First-principles data

Q: What does HSE06 on r2SCAN geometries give for an O atom (bonded to 4 In; 3.27 Å from the defect) at an O vacancy (charge 0; the missing O was bonded to 4 In; nearest metals In at 1.9 Å, In at 2.1 Å, In at 2.3 Å, In at 2.3 Å and In at 3.4 Å) in amorphous In-Ga-Zn oxide (In:Ga:Zn = 10:1:1) (remark: such values missed their lab check; a learned potential made the glass)?
A: The quadrupole coupling C_Q of ¹⁷O is 1.87 MHz.

Task: estimate the GGA-PBEsol result for the band of the antisymmetric P-H stretch of PH2 bonded to Si (one mode per cell) at the reacting site after the step PH3(g) → PH2* + H* (at an adatom and the nearest rest atom (bare Si and bare Si)) on clean Si(111)-2×2 with adatoms (1.5 nm² surface cell) (remark: the product may have lower forms).
Answer: harmonic wavenumber 2286 cm-1